{"compound": "a-SiO2 slab with 4.1 surface OH per nm²", "system": "reaction Ru(tmm)(CO)3 → Ru(tmm)(CO)2* + CO (Ru(tmm)(CO)3 = tricarbonyl(trimethylenemethane)ruthenium) at a full inhibitor layer of tris(dimethylamino)(methyl)silane (bound by SiMe(NMe2)3 + H* → SiC5H15N2* + C2H7N; 1.4 per nm²), less one molecule per cell,, 1.45 nm² cell, gas at 10 Pa", "method": "transition-state theory on rev-vdW-DF2//r²SCAN+rVV10", "remark": "not checked against measurements; an unconfirmed saddle; one patch of a glass that a learned potential made; the slab has a lower form; with estimated vibrations", "log10 of the surface reaction rate constant relative to the adsorbed state, k in s⁻¹, T = 250 °C": -5.9}